Calculated properties

Calculations on an In atom (with a share of the trapped electrons; neighbours O at 2.08, 2.26 and 2.45 Å; H at 2.03 Å; nearest metal Ga at 2.71 Å; 1.5 Å from the defect) at an O vacancy with one H 2.7 Å away (charge -1; as H on metal; the missing O was bonded to 2 In and 1 Ga; the metals nearest to the vacant site are In at 1.5 Å, Ga at 1.7 Å, In at 2.9 Å, Zn at 3.2 Å and In at 3.3 Å) in amorphous In-Ga-Zn oxide (In:Ga:Zn = 3:1:1) with LAK on r²SCAN geometries (remark: such values missed their lab check, which had only other elements; a learned potential made the glass; metals trap two of the electrons, and in HSE06 such forms are almost never as stable as charge +1; includes a lasting rearrangement of the glass) yield a ¹¹⁵In C_Q of -514 MHz and an EFG asymmetry parameter η of 0.42.

With HSE06 on r²SCAN+rVV10 geometries, we obtain for a free-standing HfO₂ slab (parent phase: polar orthorhombic Pca21, orientation: (001), cation layers: 3) (polar c axis, 26 Å² surface cell with 2 H₂O adsorbed per face and 1 H⁺ moved from the P+ face to the P− face) (remark: not checked against measurements; the bare film is only metastable; sensitive to the arrangement of H) a shift in bulk-based ionization potential from the bare-slab value (averaged over both surfaces) of -1.80 eV.

Calculations on Hf on the Al site (Hf_Al) in aluminum nitride (AlN) (charge -1, spin 1, about Cs symmetry, nucleus: Al with 4 N at 1.81 to 1.90 Å, 3.24 Å from the atom with the most spin, mean of 2 alike) with r²SCAN on HSE06 geometries (remark: the ground state is unsure; the sign means little, as η is near 1) yield a ²⁷Al nuclear quadrupole coupling constant (NQCC) of 3.40 MHz.

With r²SCAN+rVV10//rev-vdW-DF2, we obtain for H* on Ir(111) in the presence of 2.5 adsorbed Me-amd per nm² (1.61 nm² cell, Me-amd: N,N'-dimethylacetamidinate) (remark: the same calculation in rev-vdW-DF2 missed its lab check on clean surfaces) an E_form (ref. H₂(g)) of -0.61 eV.